First-principles data

tetragonal silver indium gallium selenide Ag₃InGa₂Se₆ (space group I-4) by r2SCAN + SOC (remark: The undoped crystal's own electrons and holes change the coefficient by 10 μV/K or more up to 10¹⁹ per cm³ at 900 K, and the second set's often at heavier doping and lower temperature too. Those values, of which some even have their sign reversed, hang on the gap, and on giving electrons and holes the same relaxation time. r2SCAN usually makes a gap too narrow. HSE06 gives these bands a gap of 1.21 eV) -> intrinsic carrier concentration at 600 K 1.9e+16 cm^-3, intrinsic carrier concentration at 900 K 3.9e+17 cm^-3
tetragonal strontium copper fluoride SrCu₂F₈ (space group I422), mobile holes (h⁺) by r2SCAN + SOC (remark: The holes are so heavy that they may hop rather than move in bands, which the calculation assumes) -> Seebeck coefficient (1e+18 cm⁻³ doping, 300 K) 776 μV K⁻¹, Seebeck coefficient (1e+19 cm⁻³ doping, 300 K) 578 μV K⁻¹, Seebeck coefficient (1e+20 cm⁻³ doping, 300 K) 380 μV K⁻¹, Seebeck coefficient (1e+21 cm⁻³ doping, 300 K) 187 μV K⁻¹